crystal & symmetry & functional & remark & ΔH_f [eV per atom] \\
\hline
IrLiAs₂O₆ & R3 & TM & doubtful: it relaxed to a cell whose proportions differ from the given one's by over 8% & -1.20 \\
GaScAl & P6₃/mmc & LDA & doubtful: it includes the strain energy of another functional's geometry & -0.43 \\
InY₃S₆ & R3 & WC & - & -1.73 \\
IrLaCa₂Sr & P4/mmm & r²SCAN+rVV10 & - & -0.28 \\
V₂Ni₂ZnO₈ & Cmce & r2SCAN & - & -2.03 \\
TlBiF4 & P4/mmm & HSE06 & - & -2.24 \\
NiPdCaP₂ & I4̄m2 & PET-OMat-S (machine-learned potential) & - & -0.82 \\
InIrZrMg & F4̄3m & HSE06 & - & -0.64 \\
Ta₂S₅ & C2/m & rSCAN & doubtful: it includes the strain energy of another functional's geometry & -0.85 \\
CuPt & P4mm & HSE06 & - & -0.15 \\
CaCuTeF & P4/nmm & PBEsol & - & -1.87 \\
Au₃HgTa₄Zr₄ & I4mm & MACE-MPA-0 (machine-learned potential) & - & -0.25 \\
Zn₂BeS₃ & P3m1 & r2SCAN & - & -1.02 \\
Zn₃AuCu₂La₃Mg₃ & Imm2 & AM05 & doubtful: it includes the strain energy of another functional's geometry & -0.24 \\
GaAu₂TiLa & I4̄m2 & PBEsol & - & -0.58 \\
NaCaScF6 & P3 & vdW-DF2 & - & -4.08 \\